First-principles data

## Nb2W2C3 in Imm2, no. 44
vdW-DF2 results
remark: doubtful: it includes the strain energy of another functional's geometry
formation energy: -0.16 eV/atom

## In4I2BrCl in Cm
DFT-HSE06 results
remark: doubtful: it includes the strain energy of another functional's geometry
formation energy: -0.63 eV/atom

## Lu2Hf2O5Se2 in I4/mmm, no. 139
DFT-PBEsol results
formation energy: -3.00 eV/atom

## LiIrSe2 in P-3m1, no. 164
r²SCAN+D3(BJ)-ATM results
formation energy: -0.78 eV/atom

## MgPd2Sn in Fm-3m, no. 225
RPA@r²SCAN results
formation energy: -0.73 eV/atom

## In3Ga2AsP4 in Imm2, no. 44
DFT-PBEsol results
formation energy: -0.25 eV/atom

## NaBeAs in P63/mmc
PET-OMat-S+D3(BJ) (machine-learned potential) results
formation energy: -0.37 eV/atom

## Rb2LiRhBr6 in P-3m1
SCAN results
remark: doubtful: it includes the strain energy of another functional's geometry
formation energy: -1.52 eV/atom

## Rh2InSn3 in Fmm2
PET-OMat-S (machine-learned potential) results
formation energy: -0.39 eV/atom

## Sr3Ag2Cd2P4 in P-3m1, no. 164
optB88-vdW results
remark: doubtful: it includes the strain energy of another functional's geometry
formation energy: -0.75 eV/atom

## Cs2CaS2O8 in R-3m, no. 166
DFT-r2SCAN results
formation energy: -2.16 eV/atom

## Na2SnGeTe4 in Fmm2
DFT-HSE06 results
formation energy: -0.45 eV/atom

## Sc3Ga2N5 in R-3m, no. 166
DFT-r2SCAN results
formation energy: -1.36 eV/atom

## CsPS2 in R-3m, no. 166
DFT-r2SCAN results
formation energy: -0.36 eV/atom

## IrCo3GeSi3 in R3, no. 146
DFT-HSE06 results
remark: doubtful: it includes the strain energy of another functional's geometry
formation energy: -0.34 eV/atom

## Cu2Al2SeSTe2 in C2, no. 5
vdW-DF2 results
formation energy: -0.64 eV/atom

## Rb3SeO4H in P-43m, no. 215
r²SCAN+D4 results
formation energy: -1.26 eV/atom

## TaW3Ru2 in Cmm2, no. 35
PET-MAD-S 1.6 (machine-learned potential) results
formation energy: 0.09 eV/atom

## Zn2ZrO4 in Imma, no. 74
SevenNet-l3i5+D3(BJ) (machine-learned potential) results
formation energy: -2.18 eV/atom

## SrRuZnH6 in R3m
DFT-PBEsol results
formation energy: -0.32 eV/atom

## W2MoC2Si in Cm
DFT (LDA) results
remark: doubtful: it includes the strain energy of another functional's geometry
formation energy: 0.08 eV/atom

## BaPdSiGe2 in I4mm, no. 107
LAK results
remark: doubtful: it includes the strain energy of another functional's geometry
formation energy: -0.39 eV/atom

## Hf2MoRu in P4/mmm, no. 123
DFT-PBEsol results
formation energy: -0.37 eV/atom

## CaTiB4 in P6/mmm, no. 191
DFT-r2SCAN results
formation energy: -0.66 eV/atom